Computed values

revPBE run on intermetallic PdAg (#187) finished: electronic DOS g(EF) = 0.533 states/eV per atom, avg. Fermi velocity vF = 5.835 10⁵ m/s
LDA (VWN)+SOC run on GaAs (gallium arsenide) (#194), at 4 GPa finished: electronic DOS g(EF) = 0.396 states/eV per atom
r2SCAN run on intermetallic TiNbAl6 (#123) finished: electronic DOS g(EF) = 0.258 states/eV per atom
PBE run on Ti2Fe4SnC (titanium iron tin carbide) (#123), -1.2% biaxial strain in the (100) plane finished: electronic DOS g(EF) = 0.142 states/eV per atom
LDA run on intermetallic Ru3PtRh2 (#156), -1% biaxial strain in the (0001) plane finished: electronic DOS g(EF) = 1.160 states/eV per atom, average in-plane normal stress (+ tensile, − compressive) = -6.782 GPa
r2SCAN run on Ca2TiMoO6 (calcium titanium molybdenum oxide) (#123), on the lattice of Ca2TiMnO6 finished: electronic DOS g(EF) = 0.229 states/eV per atom
LDA run on intermetallic RuCoNi (#107) finished: electronic DOS g(EF) = 1.480 states/eV per atom, avg. Fermi velocity vF = 2.942 10⁵ m/s, spin polarisation in the vicinity of the Fermi level = -4.68 %, maximum site-projected spin moment = 0.849 μ_B
PBEsol run on Nb2Se5 (niobium selenide) (#65) (remark: doubtful) finished: electronic DOS g(EF) = 0.861 states/eV per atom
r2SCAN run on Cu (Fm-3m) finished: electronic DOS g(EF) = 0.286 states/eV per atom, avg. Fermi velocity vF = 11.53 10⁵ m/s
PBE+D3(BJ) run on SnSSe (#164) finished: electronic DOS g(EF) = 0.441 states/eV per atom
PBEsol run on CoNiSi4 (cobalt nickel silicide) (#166) finished: electronic DOS g(EF) = 0.196 states/eV per atom
PBE run on HgTe (mercury telluride) (#225), on the lattice of PbTe finished: electronic DOS g(EF) = 0.916 states/eV per atom, avg. Fermi velocity vF = 5.252 10⁵ m/s
PBE run on VN (vanadium nitride) (#186) finished: electronic DOS g(EF) = 0.471 states/eV per atom, avg. Fermi velocity vF = 2.310 10⁵ m/s, energy per atom referenced to the WC-type structure = 354.6 meV per atom
LDA (VWN) run on MnPtPd2Co4 (Pmmm) finished: electronic DOS g(EF) = 1.319 states/eV per atom, spin polarisation in the vicinity of the Fermi level = -60.07 %, maximum site-projected spin moment = 3.178 μ_B
PBEsol run on TaWCN (#8) finished: electronic DOS g(EF) = 0.095 states/eV per atom
PBEsol run on TaC (tantalum carbide) (#187), on the lattice of WC finished: electronic DOS g(EF) = 0.661 states/eV per atom, avg. Fermi velocity vF = 4.516 10⁵ m/s